Computed values

When holes in Ca4SbAsO in I4mm is calculated with HSE06+SOC, the 900 K Seebeck coefficient when doped to 1e+18 carriers per cubic centimeter is 606 uV/K, the 900 K Seebeck coefficient when doped to 1e+19 carriers per cubic centimeter is 409 uV/K, the 900 K Seebeck coefficient when doped to 1e+20 carriers per cubic centimeter is 228 uV/K and the 900 K Seebeck coefficient when doped to 1e+21 carriers per cubic centimeter is 96 uV/K.